DFT results

r2SCAN+SOC predicts that a niobium dopant on a hafnium site (NbHf) (next to 3 S and 3 Se) in Hf4S4SeTe3 (P3m1, no. 156) (sublattice concentration 1/12) (remark: doubtful: it includes the strain energy of another functional's geometry) has a ΔE_sub of 2.49 eV.
HSE predicts that a tellurium dopant on an iodine site (TeI) (site 1 of 2) in CsCrI3 (Pbcn, no. 60) (sublattice concentration 1/24) (remark: doubtful: it includes the strain energy of another functional's geometry) has a ΔE_sub of 1.47 eV.
SevenNet-l3i5 (machine-learned potential) predicts that an indium dopant on a silicon site (InSi) (5-fold site) in Ca2Pt4GaSi3 (C222, no. 21) (sublattice concentration 1/9) has a ΔE_sub of 0.82 eV.
r²SCAN predicts that a carbon dopant on a nitrogen site (CN) (site 1 of 4) in InAl3N4 (P2_1, no. 4) (sublattice concentration 1/16) has a ΔE_sub of 4.61 eV.
r2SCAN+D4+SOC gives a chlorine dopant on a sulfur site (ClS) (site 1 of 2) in Zn5S2SeTe2 (Cm, no. 8) (sublattice concentration 1/6) (remark: doubtful: it includes the strain energy of another functional's geometry) a ΔE_sub of 1.77 eV.
HSE predicts that a sulfur dopant on a nitrogen site (SN) in Hf4BN2 (Cmcm, no. 63) (sublattice concentration 1/12) has a ΔE_sub of 1.77 eV.
SevenNet-0 (machine-learned potential) predicts that a cadmium dopant on a lithium site (CdLi) in Li2CaGe (Fm-3m, no. 225) (sublattice concentration 1/32) has a ΔE_sub of 0.27 eV.
r²SCAN predicts that O substituting for N (3-fold site) in SrN6 (Fddd) (1 in 36) has a ΔE_sub of -0.57 eV.
r²SCAN gives a platinum dopant on a nickel site (PtNi) in NiCo2O4 (I4_1/amd, no. 141) (sublattice concentration 1/4) (remark: doubtful: it includes the strain energy of another functional's geometry) a ΔE_sub of 3.49 eV.
HSE gives Cl substituting for O in Ba2OsBiO6 (R-3) (1 in 18) (remark: not the ground state) a ΔE_sub of 1.88 eV.
r2SCAN+D3(BJ)-ATM gives a tin dopant on a gallium site (SnGa) (site 3 of 3) in In5Ga3Sb8 (P1, no. 1) (sublattice concentration 1/6) (remark: doubtful) a ΔE_sub of 0.78 eV.
GGA-PBEsol gives a rhodium dopant on an indium site (RhIn) in L12 Pt3In (Pm-3m, no. 221) (sublattice concentration 1/8) (remark: doubtful) a ΔE_sub of 2.08 eV.
GGA-PBEsol gives Ti substituting for Sc (next to 1 Co, 4 Rh, 6 Sc and 3 Zn) in Sc4Rh2CoZn (R-3m) (1 in 16) a ΔE_sub of 0.33 eV.
r²SCAN predicts that a vanadium dopant on a silver site in AgAlO2 (P6_3/mmc, no. 194) (sublattice concentration 1/8) has a ΔE_sub of 0.13 eV.
GAM predicts that an arsenic dopant on a selenium site (AsSe) (next to 3 Zr) in ZrSn3S6Se2 (P3m1, no. 156) (sublattice concentration 1/6) (remark: doubtful: it includes the strain energy of another functional's geometry) has a ΔE_sub of 2.28 eV.
r²SCAN gives a silicon dopant on a gallium site (SiGa) in Sc2Ag3Ga2 (C2/m, no. 12) (sublattice concentration 1/8) a ΔE_sub of 0.03 eV.
r²SCAN gives La substituting for Sr (14-fold site) in Ba2Sr3InGa5 (P-6m2) (1 in 12) a ΔE_sub of -0.35 eV.
DFT-LDA predicts that a bismuth dopant on a tin site (BiSn) in MgSnPAs (I2_12_12_1, no. 24) (sublattice concentration 1/8) (remark: doubtful: it includes the strain energy of another functional's geometry) has a ΔE_sub of 1.25 eV.
GGA-PBEsol gives a lead dopant on an aluminum site (PbAl) in NiAs-type AlAs (sublattice concentration 1/18) a ΔE_sub of 1.72 eV.
HSE gives an antimony dopant on a niobium site (SbNb) (site 2 of 3) in Nb3WSeTe7 (Cm, no. 8) (sublattice concentration 1/9) (remark: doubtful: it includes the strain energy of another functional's geometry) a ΔE_sub of 3.42 eV.
rev-vdW-DF2 gives an yttrium dopant on a calcium site (YCa) in CaPd2Ga3 (P6/mmm, no. 191) (sublattice concentration 1/6) (remark: doubtful: it includes the strain energy of another functional's geometry) a ΔE_sub of -0.57 eV.
DFT-LDA predicts that a chlorine dopant on a selenium site (ClSe) (site 4 of 4) in TiSnPt2Se8 (P-1, no. 2) (sublattice concentration 1/16) (remark: doubtful: it includes the strain energy of another functional's geometry) has a ΔE_sub of -1.10 eV.
GGA-PBEsol predicts that Re substituting for Cu (site 2 of 2) in Cu2ZnSnS4 (I-4) (1 in 8) has a ΔE_sub of 3.06 eV.
r2SCAN+D3(BJ)-ATM predicts that an indium dopant on a cadmium site (InCd) (site 7 of 7) in Cd7Se5Te2 (R3m, no. 160) (sublattice concentration 1/21) has a ΔE_sub of 0.86 eV.
HSE gives a palladium dopant on a silicon site (PdSi) in TaSi2 (P3_212, no. 153) (sublattice concentration 1/18) (remark: doubtful: it includes the strain energy of another functional's geometry) a ΔE_sub of 0.79 eV.
SCAN+rVV10 gives a selenium dopant on a chlorine site (SeCl) in Rb2TiCl4Br2 (I4/mmm, no. 139) (sublattice concentration 1/16) (remark: doubtful: it includes the strain energy of another functional's geometry) a ΔE_sub of 2.79 eV.
r2SCAN+rVV10 gives N substituting for S in Sr2Fe3O3S2 (Pbam) (1 in 8) (remark: doubtful: it includes the strain energy of another functional's geometry) a ΔE_sub of 2.78 eV.
PET-OMat-S (machine-learned potential) gives a lead dopant on a sodium site (PbNa) (next to 4 As, 5 Na and 3 Tl) in Na2TlAs (P2_1/m, no. 11) (sublattice concentration 1/24) a ΔE_sub of 0.75 eV.
r2SCAN+D3(BJ) gives Ge substituting for P in NaHgPO4 (Cmcm) (1 in 4) a ΔE_sub of 5.48 eV.
PET-OMAD-S (machine-learned potential) gives P substituting for S in BaCu3S3 (R-3) (1 in 12) a ΔE_sub of 1.28 eV.
GGA-PBEsol gives a scandium dopant on a germanium site (ScGe) in A15 Nb3Ge (sublattice concentration 1/8) a ΔE_sub of 1.56 eV.
GGA-PBEsol gives Sb substituting for Ge in La2Ni4GeP3 (P-4m2) (1 in 4) a ΔE_sub of 0.91 eV.